Simulation summary

Calculations on bis(ethylcyclopentadienyl)ruthenium adsorbed on a full inhibitor layer of pyrrole (bound by pyrrole → C4H4N* + ½ H2; 3.9 per nm²) on pristine TiN(100) (1.78 nm² cell) with r²SCAN+rVV10 (remark: the inhibitors move aside, over an unknown barrier) yield a minimum Ru(molecule)–H(inhibitor) distance of 3.02 Å, a height of the precursor's Ru relative to the undisturbed layer's topmost non-H atom of 1.7 Å and a Bader net charge of the adsorbate of 0.04 e.